Within r2SCAN+rVV10//rev-vdW-DF2, TaNCl* → TaCl* + N* on ε-TaN(10-11) (N-terminated) (remark: this method puts whole depositions too far uphill) is found to have a reaction energy with each species adsorbed separately of 1.03 eV. The ligand transfer O* + CCl4 → O-CCl3* + Cl*, which hands Cl to a top Zr atom (originally bonded to 6 O) on clean (-111)-oriented slab of monoclinic ZrO2 (1.33 nm² supercell) was studied in HSE06-D3(BJ)//r2SCAN+rVV10 (remark: not checked against measurements; the ligand ends on another atom), where its product energy with respect to the separated reactants equals -3.38 eV. the elementary step RhCl(CO)2* + B* → Rh(CO)2* + BCl* on Rh(111) was studied in RPBE//rev-vdW-DF2 (remark: this method puts whole depositions too far uphill), where its reaction energy with each species adsorbed separately equals -0.69 eV. the reaction Al(N(CH3)2)(Me-amd)* → Al(N(CH3)2)* + Me-amd* on Al-terminated RuAl(100) (Me-amd: N,N'-dimethylacetamidinate) was studied in r2SCAN+rVV10//rev-vdW-DF2 (remark: this method puts whole depositions too far uphill), where its reaction energy with each species adsorbed separately equals 0.04 eV. Within optB88-vdW//rev-vdW-DF2, *N2H4 → *NH2NH + *H over Cu(111) (remark: not checked against measurements) is found to have a reaction energy with each species adsorbed separately of 0.12 eV. Within optB88-vdW//r2SCAN+rVV10, the reaction MoCl5 → MoCl4* + Cl* on Ru(0001) slab carrying a complete H adlayer in the fcc hollows (surface cell area 1.01 nm²) (remark: not checked against measurements) is found to have an energy of the adsorbed products relative to the separated reactants, with surface annealing of -0.81 eV. The reaction N-H* + N-Si(SiCl3)Cl2* → (N)2Si(SiCl3)Cl* + HCl (later ligand exchange; following N-H* + Si2Cl6 → N-Si(SiCl3)Cl2* + HCl; the grafted Si is bonded to one NH of the surface; SiCl3 = trichlorosilyl) on β-Si3N4(0001) terminated with 6.0 NH2 and 6.0 NH groups per nm² (1.50 nm² supercell) was studied in RPBE//r2SCAN+rVV10 (remark: not checked against measurements), where its reaction energy to infinitely separated products (best site among those sampled) equals 1.05 eV. The reaction C(CH3)3* → H* + CH2C(CH3)2(g) (β-hydride elimination; the group's β H atom goes to a surface Ge atom that is two bonds from its site) at the two atoms of one dimer (Ge-C(CH3)3 and Ge-H) on otherwise clean silicon (001)-(2×1) surface whose top atomic layer is germanium (2.36 nm² supercell) was studied in rev-vdW-DF2//r2SCAN+rVV10 (remark: not checked against measurements; a state with two lone dangling bonds may have a lower, spin-polarized form; its electronic state is in doubt), where its ΔE_rxn (separated products) equals 1.94 eV and its desorption energy of the volatile product equals 1.09 eV. the bond scission of adsorbed CHNH that gives CH* and NH* on Si-terminated MoSi2(112) with the tetragonal crystal structure was studied in rev-vdW-DF2 (remark: not checked against measurements; the surface itself rearranges), where its reaction energy with each species adsorbed separately equals -1.28 eV. the dissociation step cyclo[CH(SiI)CHCHCHCH]_ads → Cp_ads + SiI_ads on a δ-Ni2Si(100) slab terminated by Ni (bulk cell axes b < a < c) was studied in rev-vdW-DF2 (remark: not checked against measurements; a bond is so stretched that an adsorbate may be little more than its pieces), where its reaction energy with each species adsorbed separately equals -0.04 eV. Within r2SCAN+rVV10, the reaction AsH3 → AsH2* + H* (with the H going to the surface's O) on amorphous HfO2 with 6.7 OH per nm² (1.19 nm² cell) (remark: not checked against measurements; one patch of a glass that a learned potential made; other bonds change too) is found to have a ΔE_r for forming the adsorbed products from the non-interacting reactants of 0.07 eV. Within optB88-vdW//rev-vdW-DF2, CH3C(O)CHC(CH2)O loss from surface-bound Co(CH3C(O)CHC(CH2)O), with both fragments remaining adsorbed, on Co/Si-terminated CoSi(100) (remark: this method puts whole depositions too far uphill) is found to have a reaction energy with each species adsorbed separately of 0.38 eV. Within rev-vdW-DF2, the reaction Ir(CH2CHCH2)3* + O* → Ir(CH2CHCH2)2(CH2CHCH)* + OH* on Ir(211) (remark: this method puts whole depositions too far uphill) is found to have a reaction energy with each species adsorbed separately of -0.52 eV. Within r2SCAN+rVV10//rev-vdW-DF2, the reaction Ti(N(CH3)2)2(NH2)Cl2* → Ti(N(CH3)2)2(HCl)(NH)Cl* on N/Ti-terminated TiN(100) (remark: this method puts whole depositions too far uphill) is found to have a reaction energy with each species adsorbed separately of 1.54 eV. the surface reaction Al(CH3)2Br* → Al(CH3)2* + Br* on the Al-terminated γ-TiAl(110) surface was studied in optB88-vdW//rev-vdW-DF2 (remark: this method puts whole depositions too far uphill), where its reaction energy with each species adsorbed separately equals 0.30 eV. Within PBE0-D3(BJ) on r2SCAN+rVV10 geometries, the reaction Si-O + HF → Si-F + H-O of one molecule with one Si-O bond in densified SiO2 glass (averaged over 3 representative bonds) (remark: the same calculation in r2SCAN+rVV10 missed its lab check on reaction energies; the glass is a bond-switching model; at some sites the attacked bond doesn't fully break) is found to have a ΔE_r with respect to the isolated gas molecule and the empty glass host (exothermic if < 0) of 0.59 eV.